Calculated properties

At the PBEsol level, the band of the Si-C stretch of CH3 bonded to Si (mixed with the motion of the slab's own bonds; 8 modes per cell) on α-cristobalite SiO2(101) with 4.9 Si-CH3 per nm² (1.6 nm² cell) (remark: such values missed their lab check in r2SCAN+rVV10; less sure, as it couples to atoms that were held) shows an intensity-weighted harmonic frequency ΣI_iω_i/ΣI_i of 754 cm⁻¹.
At the r2SCAN+rVV10 level, the band of the rock of CH3 bonded to Si (mixed with the antisymmetric Si-C stretch of CH3 bonded to Si; the 3rd highest in wavenumber of 3 such; 3 modes per cell) at the reacting site after the step Si-H* + SiMe3(NMe2) → Si-SiMe3* + HNMe2 on H-terminated Si(111) (one H per surface Si atom) (1.2 nm² cell) (remark: the product may have lower forms) shows an intensity-weighted harmonic frequency ΣI_iω_i/ΣI_i of 689 cm⁻¹ and a ν̃_harm with H replaced by ²H of 538 cm⁻¹.